Computed values

We ran hybrid DFT (HSE06) on tetragonal Hf0.5Zr0.5O2:Sc,P (P42/nmc, 6.25% Sc and 6.25% P relative to all cations) (0 GPa, Hf14Zr14Sc2P2O64 quasirandom supercell, single configuration) (remark: not checked against measurements; the tetragonal cell is distorted, and is tetragonal only on average; the cell is held, and may deform if free) and found that its orientationally averaged ε∞ is 4.40.
When ZrO2 in the monoclinic P21/c phase, Sc substituting on 3.12% of cation sites and H on 1.56% of anion sites (0 GPa, Zr31ScO63H quasirandom supercell, single configuration) is calculated with r²SCAN+rVV10 (remark: not checked against measurements), the orientationally averaged ε∞ is 4.88.
We ran DFT (LDA) on monoclinic (P21/c) HfO2 with Y on 6.25% and Ce on 3.12% of cation sites and compensating vacancies on 1.56% of O sites (0 GPa, Hf29Y2CeO63 quasirandom supercell, single configuration) (remark: not checked against measurements) and found that its orientationally averaged ε∞ is 5.02.
We ran hybrid DFT (HSE06) on the P21/c monoclinic phase of Hf0.5Zr0.5O2 with Mg dopants on 6.25% of cation sites and W co-dopants on 6.25% (0 GPa, Hf14Zr14Mg2W2O64 quasirandom supercell, single configuration) (remark: not checked against measurements) and found that its orientationally averaged ε∞ is 4.43.
When Pca2₁ HfO2 with La on 6.25% and V on 6.25% of the cation sites (0 GPa, Hf28La2V2O64 quasirandom supercell, single configuration) is calculated with r²SCAN+rVV10 (remark: not checked against measurements), the orientationally averaged ε∞ is 4.93.
When tetragonal ZrO2:Zn,Mo (P42/nmc, 6.25% Zn and 6.25% Mo relative to all cations) (0 GPa, Zr28Zn2Mo2O64 quasirandom supercell, single configuration) is calculated with r²SCAN+rVV10 (remark: not checked against measurements; the tetragonal cell is distorted, and is tetragonal only on average; the cell is held, and may deform if free), the orientationally averaged ε∞ is 5.15.
We ran DFT (PBEsol) on vacancy-compensated Ga-doped Pca2₁ Hf0.75Zr0.25O2, Ga on 12.5% of cation sites and vacancies on 3.12% of O sites (0 GPa, Hf21Zr7Ga4O62 quasirandom supercell, single configuration) (remark: not checked against measurements) and found that its orientationally averaged ε∞ is 5.07.
We ran DFT (LDA) on the P21/c monoclinic phase of HfO2 with Ba dopants on 3.12% of cation sites and Mo co-dopants on 3.12% (0 GPa, Hf30BaMoO64 quasirandom supercell, single configuration) (remark: not checked against measurements) and found that its orientationally averaged ε∞ is 5.21.
When tetragonal (P42/nmc) Hf0.5Zr0.5O2 with Y on 9.38% of the cation sites and V on 9.38% of the cation sites (stress-free, one quasi-random Hf13Zr13Y3V3O64 cell) is calculated with r²SCAN+rVV10 (remark: not checked against measurements), the orientationally averaged ε∞ is 5.02.
We ran hybrid DFT (HSE06) on polar orthorhombic (Pca21) Hf0.5Zr0.5O2 with Al on 6.25% of the cation sites and Cl on 3.12% of the anion sites (stress-free, one quasi-random Hf15Zr15Al2O62Cl2 cell) (remark: not checked against measurements) and found that its orientationally averaged ε∞ is 4.47.
We ran DFT (LDA) on vacancy-compensated Sc-doped Pca2₁ Hf0.25Zr0.75O2, Sc on 12.5% of cation sites and vacancies on 3.12% of O sites (0 GPa, Zr21Hf7Sc4O62 quasirandom supercell, single configuration) (remark: not checked against measurements; the polar phase is strongly distorted) and found that its orientationally averaged ε∞ is 5.32.
When the P21/c monoclinic phase of HfO2 with Al dopants on 12.5% of cation sites and W co-dopants on 6.25% (0 GPa, Hf26Al4W2O64 quasirandom supercell, single configuration) is calculated with DFT (r2SCAN) (remark: not checked against measurements), the orientationally averaged ε∞ is 4.53.
When the P21/c monoclinic phase of ZrO2 with Sr dopants on 3.12% of cation sites and Nb co-dopants on 6.25% (0 GPa, Zr29Nb2SrO64 quasirandom supercell, single configuration) is calculated with hybrid DFT (HSE06) (remark: not checked against measurements), the orientationally averaged ε∞ is 4.56.
When the P21/c monoclinic phase of Hf0.5Zr0.5O2 with Zn dopants on 6.25% of cation sites and W co-dopants on 6.25% (0 GPa, Hf14Zr14Zn2W2O64 quasirandom supercell, single configuration) is calculated with DFT (r2SCAN) (remark: not checked against measurements), the orientationally averaged ε∞ is 4.83.
We ran DFT (LDA) on vacancy-compensated K-doped Pca2₁ Hf0.5Zr0.5O2, K on 6.25% of cation sites and vacancies on 4.69% of O sites (0 GPa, Hf15Zr15K2O61 quasirandom supercell, single configuration) (remark: not checked against measurements; a more distorted form of the stress-free polar phase is lower) and found that its orientationally averaged ε∞ is 5.15.
We ran DFT (r2SCAN) on Ti-doped monoclinic Hf0.25Zr0.75O2 (P21/c) with 6.25% of cation sites substituted (0 GPa, Zr23Hf7Ti2O64 quasirandom supercell, single configuration) (remark: not checked against measurements) and found that its orientationally averaged ε∞ is 4.89.
When Pca2₁ Hf0.5Zr0.5O2 with Sr on 3.12% and Ta on 6.25% of the cation sites (0 GPa, Zr15Hf14Ta2SrO64 quasirandom supercell, single configuration) is calculated with DFT (LDA) (remark: not checked against measurements), the orientationally averaged ε∞ is 5.36.
We ran DFT (PBEsol) on Pca2₁ Hf0.5Zr0.5O2 with La on 3.12% and P on 3.12% of the cation sites (0 GPa, Hf15Zr15LaPO64 quasirandom supercell, single configuration) (remark: not checked against measurements) and found that its orientationally averaged ε∞ is 5.24.
When monoclinic (P21/c) Hf0.25Zr0.75O2 with Ga on 6.25% of the cation sites and compensating vacancies on 1.56% of the O sites (stress-free, one quasi-random Zr23Hf7Ga2O63 cell) is calculated with hybrid DFT (HSE06) (remark: not checked against measurements), the orientationally averaged ε∞ is 4.39.
When tetragonal (P42/nmc) Hf0.5Zr0.5O2 with Gd on 12.5% of the cation sites and F on 6.25% of the anion sites (stress-free, one quasi-random Hf14Zr14Gd4O60F4 cell) is calculated with DFT (PBEsol) (remark: not checked against measurements; the tetragonal cell is distorted, and is tetragonal only on average), the orientationally averaged ε∞ is 5.14.
We ran DFT (LDA) on monoclinic (P21/c) ZrO2 with Si on 3.12% of the cation sites and Ti on 3.12% of the cation sites (stress-free, one quasi-random Zr30SiTiO64 cell) (remark: not checked against measurements) and found that its orientationally averaged ε∞ is 5.29.
We ran hybrid DFT (HSE06) on ZrO2:Ho (6.25 cat%) in the monoclinic P21/c phase with compensating V_O on 1.56% of sites (0 GPa, Zr30Ho2O63 quasirandom supercell, single configuration) (remark: not checked against measurements) and found that its orientationally averaged ε∞ is 4.43.
When layered La-doped Pca2₁ HfO2, La on 12.5% of cation sites filling adjacent cation planes ⊥ b in turn, with compensating vacancies on 3.12% of O sites (σ = 0, Hf28La4O62 supercell) is calculated with DFT (LDA) (remark: not checked against measurements), the orientationally averaged ε∞ is 5.09.
We ran hybrid DFT (HSE06) on tetragonal (P42/nmc) ZrO2 with La on 3.12% of the cation sites and H on 1.56% of the anion sites (stress-free, one quasi-random Zr31LaO63H cell) (remark: not checked against measurements) and found that its orientationally averaged ε∞ is 4.73.
When Pca2₁ HfO2 with Ca on 6.25% and Ta on 12.5% of the cation sites (0 GPa, Hf26Ta4Ca2O64 quasirandom supercell, single configuration) is calculated with DFT (LDA) (remark: not checked against measurements), the orientationally averaged ε∞ is 5.23.
We ran r²SCAN+rVV10 on the P21/c monoclinic phase of HfO2 with Mg dopants on 6.25% of cation sites and W co-dopants on 6.25% (0 GPa, Hf28Mg2W2O64 quasirandom supercell, single configuration) (remark: not checked against measurements) and found that its orientationally averaged ε∞ is 4.68.
When polar orthorhombic (Pca21) HfO2 with Sc on 3.12% of the cation sites and V on 3.12% of the cation sites (stress-free, one quasi-random Hf30ScVO64 cell) is calculated with r²SCAN+rVV10 (remark: not checked against measurements), the orientationally averaged ε∞ is 4.86.
We ran r²SCAN+rVV10 on tetragonal P42/nmc Hf0.75Zr0.25O2 with Ge substituting 6.25% of the cations (0 GPa, Hf23Zr7Ge2O64 quasirandom supercell, single configuration) (remark: not checked against measurements; the tetragonal cell is distorted, and is tetragonal only on average; the cell is held, and may deform if free) and found that its orientationally averaged ε∞ is 4.77.
When the tetragonal (P42/nmc) phase of ZrO2 doped with Sc on 12.5% of cation sites, with 3.12% of the O sites vacant for charge compensation (in-plane lattice fixed to the polar phase's (111) plane at 0% biaxial strain, most stable orientation of this phase, one Zr28Sc4O62 special quasirandom structure) is calculated with DFT (PBEsol) (remark: not checked against measurements), the orientationally averaged ε∞ is 5.48.
When the P21/c monoclinic phase of HfO2 with Sc dopants on 6.25% of cation sites and V co-dopants on 6.25% (0 GPa, Hf28Sc2V2O64 quasirandom supercell, single configuration) is calculated with r²SCAN+rVV10 (remark: not checked against measurements), the orientationally averaged ε∞ is 4.86.
We ran hybrid DFT (HSE06) on monoclinic (P21/c) HfO2 with Al on 6.25% of the cation sites and Mo on 3.12% of the cation sites (stress-free, one quasi-random Hf29Al2MoO64 cell) (remark: not checked against measurements) and found that its orientationally averaged ε∞ is 4.30.
When the tetragonal (P42/nmc) phase of Hf0.75Zr0.25O2 doped with Mg on 6.25% of cation sites, with 3.12% of the O sites vacant for charge compensation (0 GPa, Hf23Zr7Mg2O62 quasirandom supercell, single configuration) is calculated with r²SCAN+rVV10 (remark: not checked against measurements; the tetragonal cell is distorted, and is tetragonal only on average), the orientationally averaged ε∞ is 4.68.